{"formula": "tetragonal Ag2CdO4Si", "sg": "I-4, tetragonal", "case": "(100) face", "xc": "DFT-r2SCAN", "surface energy σ [J/m²]": 0.62}
{"formula": "Fe2P-type GePt2", "case": "(11-21) face", "xc": "DFT-r2SCAN", "surface energy σ [J/m²]": 1.22}
{"formula": "monoclinic AuBi23Se24Te24", "sg": "Cm, monoclinic", "case": "(001) face", "xc": "r²SCAN+rVV10", "surface energy σ [J/m²]": 0.38}
{"formula": "Mg3Ag4Ga", "sg": "R-3m", "case": "(01-18) surface", "xc": "DFT-r2SCAN", "surface energy σ [J/m²]": 0.86}
{"formula": "orthorhombic HfMnSi2", "sg": "Pbam, orthorhombic", "case": "(110) face", "xc": "DFT-r2SCAN", "surface energy σ [J/m²]": 1.90}
{"formula": "cubic GeTa", "sg": "P2_13, cubic", "case": "(100) face", "xc": "DFT-r2SCAN", "surface energy σ [J/m²]": 2.01}
{"formula": "tetragonal BaSSe2", "sg": "P-42_1m, tetragonal", "case": "(111) face", "xc": "DFT-r2SCAN", "surface energy σ [J/m²]": 0.36}
{"formula": "TlI-type stannous sulfide", "case": "(010) face", "xc": "r²SCAN+rVV10", "surface energy σ [J/m²]": 0.26}
{"formula": "rhombohedral Ga2O6Sr3", "sg": "R-3m, rhombohedral", "case": "(01-12) face", "xc": "DFT-r2SCAN", "remark": "perhaps lowered by a distortion", "surface energy σ [J/m²]": 1.01}
{"formula": "triclinic Ag8Ga7O16Y", "sg": "P1, triclinic", "case": "(100) face", "xc": "DFT-r2SCAN", "surface energy σ [J/m²]": 0.97}
{"formula": "orthorhombic MgO2Zn", "sg": "Pna2_1, orthorhombic", "case": "(010) face", "xc": "r²SCAN+rVV10", "surface energy σ [J/m²]": 1.51}
{"formula": "tetragonal Cd4HgTe5", "sg": "I-4, tetragonal", "case": "(211) face", "xc": "DFT-r2SCAN", "surface energy σ [J/m²]": 0.33}